Computed values

Ba1 Bi1 Cl8 La1 [C2], +2% axial strain along [010] at fixed cross-section; PET-OMat-S+D3(BJ) (machine-learned potential); elastic strain energy 2.502 meV/atom; uniaxial tensile stress (negative in compression) 1.497 GPa
CuAu-ordered GaAs<sub>0.5</sub>P<sub>0.5</sub>, +1% biaxial strain parallel to (001); PBEsol; elastic strain energy 1.660 meV/atom; average in-plane normal stress (+ tensile, − compressive) 1.224 GPa
CdCl2 [R-3m], +3% biaxial strain in the (0001) plane; PET-OMat-S+D3(BJ) (machine-learned potential); elastic strain energy 8.521 meV/atom; average in-plane normal stress (+ tensile, − compressive) 1.736 GPa
Co2 Mg1 O4 [Pmmn], -1.2% biaxial strain parallel to (100); PBE; elastic strain energy 3.088 meV/atom; average in-plane normal stress (+ tensile, − compressive) -4.192 GPa